DFT results

At the DFT-r2SCAN level, a GaIn₄Te₅(010) slab (#71) (12.3 Å thick) shows a surface energy per unit area of 0.17 J m⁻².
According to HSEsol, an IrNb₄Ti₄(100) slab (#139) (9.6 Å thick) (remark: doubtful: it includes the strain energy of another functional's geometry) has a surface energy per unit area of 2.08 J m⁻².
At the DFT-HSE06 level, a Ni₄HfMg₃(110) slab (#123) (10.9 Å thick) (remark: doubtful: it includes the strain energy of another functional's geometry) shows a surface energy per unit area of 1.36 J m⁻².
According to DFT-r2SCAN, an AcLi₂BS₄(100) slab (#121) (12.6 Å thick) has a surface energy per unit area of 0.76 J m⁻².
According to DFT-HSE06, a ZrLi₂F₆(101̄1) slab (#162) (6.3 Å thick) has a surface energy per unit area of 0.30 J m⁻².
According to MACE-MPA-0 (machine-learned potential), the (110) surface of Zr2Ta3C5 (I4/mmm) (9.1 Å film) has a surface energy per unit area of 1.87 J m⁻².
According to SG4, a Ga₃InAg₃(0001) slab (#194) (7.1 Å thick) (remark: doubtful: it includes the strain energy of another functional's geometry) has a surface energy per unit area of 0.63 J m⁻².
According to optPBE-vdW, a Cd₂Yb(101̄0) slab (#194) (15.4 Å thick) (remark: doubtful: it includes the strain energy of another functional's geometry) has a surface energy per unit area of 0.72 J m⁻².
At the DFT-HSE06 level, a CuZr₂Si₄(001) slab (#63) (7.3 Å thick) (remark: doubtful: it includes the strain energy of another functional's geometry) shows a surface energy per unit area of 1.90 J m⁻².
According to DFT-PBEsol, the (010) surface of PrPdGa (Pnma) (4.5 Å film) has a surface energy per unit area of 1.32 J m⁻².
According to DFT-r2SCAN, a ZrGe(001) slab (#62) (13.4 Å thick) has a surface energy per unit area of 1.41 J m⁻².
At the DFT-PBEsol level, the (100) surface of Ti2Zn5Si (Pbam) (5.5 Å film) shows a surface energy per unit area of 2.00 J m⁻².
At the DFT-r2SCAN level, an AlInZr₂(110) slab (#47) (10.0 Å thick) shows a surface energy per unit area of 1.47 J m⁻².
According to DFT-r2SCAN, the (11-20) surface of NiAs-type NbS (P63/mmc) (4.9 Å film) has a surface energy per unit area of 1.13 J m⁻².
According to HISS+SOC, a GaIn₂BiS₆(010) slab (#11) (7.6 Å thick) (remark: doubtful: it includes the strain energy of another functional's geometry) has a surface energy per unit area of 0.27 J m⁻².
According to DFT-HSE06, an In₂AgAu₆(100) slab (#136) (4.4 Å thick) (remark: doubtful: it includes the strain energy of another functional's geometry) has a surface energy per unit area of 0.88 J m⁻².